Computed values

When Li2Cu3S3 in P-6m2 is calculated with r2SCAN meta-GGA, the density is 3.82 g/cm³, the energy above competing phases is 163 meV/atom, the cohesive energy is 3.53 eV/atom and the states at Fermi level is 0.39 per eV per atom.